{"formula": "reaction [Hg(OH)(H2O)2]⁺(aq) ⇌ [Hg(OH)2(H2O)](aq) + H⁺(aq)", "xc": "r2SCAN-D4/SMD//B3LYP-D4 with no outer waters and a literature proton hydration energy", "remark": "the same calculation in ωB97M-V/SMD missed its lab check; the method's mean absolute error on like measurements is 4.0 log units", "acid ionization constant (pK_a) at 25 °C": -2.6}
{"formula": "scandium and niobium co-doped tetragonal-phase HfO2 (P42/nmc), at 6.25% and 6.25% of cation sites, respectively", "case": "zero pressure, one Hf28Sc2Nb2O64 SQS", "xc": "r2SCAN", "remark": "not checked against measurements", "calculated band gap (counting any defect levels) [eV]": 3.77}
{"formula": "(110) twin interface in MnP-type NiSi", "xc": "PBEsol + Landauer transport", "remark": "the same calculation in r2SCAN missed its lab check on pure metals' clean boundaries", "resistance-area product [fΩ m²]": 1.15, "average probability of electron reflection [%]": 41.4, "area-normalized Landauer conductance [×10¹⁵ S/m²]": 0.3612}
{"formula": "freestanding HfO2 membrane with (001) faces and 6 cation layers, derived from the polar oIII polymorph (Pca2_1)", "case": "polar c axis, 1×2 supercell, 2 OH⁻ adsorbed on the positive surface and as many H⁺ on the negative, 1 Mg substituting for Hf and 1 O vacancy, all per 52 Å² cell, dopants in the central layers", "xc": "one-shot HSE06 on r2SCAN+rVV10 orbitals and geometries", "remark": "not checked against measurements; the doped film is only metastable; sensitive to the arrangement of H; the k-mesh can miss a band edge", "ionization potential of the positively poled surface [eV]": 7.43, "ionization potential (IP) of the negative polar face [eV]": 6.37, "electron affinity χ of the positively poled surface [eV]": 2.35, "electron affinity of the negative polar surface [eV]": 1.29, "calculated band gap (counting any surface states) [eV]": 5.08}
{"formula": "Ta substituting for one Al atom at a depth of 5.5 Å in Al-terminated γ-TiAl(110)", "case": "Miller indices refer to the four-atom cell", "xc": "BEEF-vdW on rescaled rev-vdW-DF2 geometries", "remark": "the same calculation in rev-vdW-DF2 missed its lab check on pure metals", "substitution energy of Ta for Al relative to bulk Ta and bulk Al [eV]": 1.08}
{"formula": "bare (-111) surface of monoclinic ZrO2", "case": "surface Zr atom (bonded to 6 O, and to S of the adsorbate; 1.1 Å below the adsorbate-free surface's top heavy atom) beside intact adsorbed EtSH, adsorbate coverage of 0.75 per nm²", "xc": "PBEsol ΔSCF on r2SCAN+rVV10 geometries", "remark": "its lab check passed, but had no case like this; less sure for a transition metal in a compound", "ΔEB(Zr 3d5/2) relative to the substrate line [eV]": 0.07}
{"formula": "SiO2(101) surface in the α-cristobalite phase with a silanol number of 4.9 OH/nm² (single silanols)", "case": "etch step (*O)3SiBr + HCl(g) → (*O)3SiCl + HBr(g) (HCl replacing Br), 1.63 nm² supercell", "xc": "transition-state theory on HSE06-D3(BJ)//r2SCAN+rVV10 with a ωB97M-V cluster correction", "remark": "r2SCAN+rVV10 missed its lab check on barriers", "base-10 logarithm of the reaction rate in s⁻¹ per unoccupied site, starting from the gaseous reactant at 1 Torr and 25 °C": -27.3, "base-10 logarithm of the reaction rate in s⁻¹ per unoccupied site, starting from the gaseous reactant at 1 Torr and 250 °C": -14.6, "base-10 logarithm of the reaction rate in s⁻¹ per unoccupied site, starting from the gaseous reactant at 1 Torr and 600 °C": -7.7, "log base 10 of the per-second reaction rate constant of the adsorbed species at 25 °C": -24.5, "log base 10 of the per-second reaction rate constant of the adsorbed species at 250 °C": -8.6, "log base 10 of the per-second reaction rate constant of the adsorbed species at 600 °C": -0.2}
{"formula": "Ba-doped polar orthorhombic HfO2 (Pca2₁) with Ba on 3.12% of cation sites and charge-compensating vacancies on 1.56% of O sites", "case": "(001)-oriented film at +1% epitaxial strain, biaxial, one Hf31BaO63 special quasirandom structure, uniform switching through the Pbcm phase, oxygen ions passing through the cation planes", "xc": "PBEsol", "remark": "not checked against measurements", "ferroelectric switching energy barrier [meV per formula unit]": 162.4, "reaction energy of polarization switching, E_final − E_initial, without dopant rearrangement [meV per formula unit]": -0.1, "switched charge density along c divided by two (Ps) [μC cm⁻²]": 66.1}